{"formula": "Ga6InP2As5", "sg": "Imm2", "case": "V_Ga^{0} (site 5 of 6), pure-element reservoirs, 28-atom supercell", "xc": "optB88-vdW", "remark": "doubtful: the cell isn't fully relaxed", "energy of formation [eV]": 3.50}
{"formula": "SnCd3Te4", "sg": "I-42m", "case": "V_Cd^{0} (site 2 of 2), pure-element reservoirs, 32-atom supercell", "xc": "HSE06", "remark": "doubtful: it includes the strain energy of another functional's geometry", "energy of formation [eV]": 1.44}
{"formula": "elemental silicon-III", "case": "V_Si^{0}, pure-element reservoirs, 32-atom supercell", "xc": "modified Tersoff (force field)", "energy of formation [eV]": 1.52, "experiment": "Si (Fd-3m): vacancy formation energy = 3.6 eV (error 0.5 eV)"}
{"formula": "Mo2SSeTe2", "case": "V_Se^{0} in a sheet, pure-element reservoirs, 36-atom supercell", "xc": "PBEsol", "energy of formation [eV]": 2.89}
{"formula": "HgScRbBr6", "sg": "P312", "case": "H_i^{0}, pure-element reservoirs, 27-atom supercell", "xc": "HSE06", "remark": "doubtful: it includes the strain energy of another functional's geometry", "energy of formation [eV]": 1.81}
{"formula": "AlFe2Ti3", "sg": "P4/mmm", "case": "Fe_Ti^{0} (13-fold site), pure-element reservoirs, 24-atom supercell", "xc": "MACE-MPA-0 (machine-learned potential)", "energy of formation [eV]": 0.69}
{"formula": "SnGaMg14", "sg": "P-6m2", "case": "Mg_i^{0}, pure-element reservoirs, 32-atom supercell", "xc": "r²SCAN", "remark": "doubtful: a label or description may not fit the structure that was computed", "energy of formation [eV]": 1.40}
{"formula": "CoScP", "sg": "Pnma", "case": "V_Sc^{0}, pure-element reservoirs, 24-atom supercell", "xc": "PBEsol", "energy of formation [eV]": 3.63}
{"formula": "Zn8Ca3Sr", "sg": "Cm", "case": "V_Zn^{0} (site 2 of 4), pure-element reservoirs, 36-atom supercell", "xc": "LDA", "remark": "doubtful: it includes the strain energy of another functional's geometry", "energy of formation [eV]": 1.68}
{"formula": "Fe3H4O2F8", "sg": "C2/m", "case": "neutral O vacancy, 34-atom cell, from the pure elements", "xc": "PBEsol", "remark": "not the ground state", "energy of formation [eV]": 3.67}
{"formula": "Cu2RhMg3", "sg": "P-3m1", "case": "Mg_Cu^{0}, pure-element reservoirs, 36-atom supercell", "xc": "SevenNet-0 (machine-learned potential)", "energy of formation [eV]": 0.23}
{"formula": "MnTi2Te6", "case": "V_Te^{0} (next to 1 Mn and 2 Ti) in a sheet, pure-element reservoirs, 27-atom supercell", "xc": "r²SCAN", "remark": "doubtful: it includes the strain energy of another functional's geometry", "energy of formation [eV]": 1.47}